[r2SCAN+U] PbVO3 in Pnma, no. 62: net magnetic moment μ = 0.00 μ_B/atom
[r2SCAN] LaIrIn in P-62m, no. 189: compression modulus = 102 GPa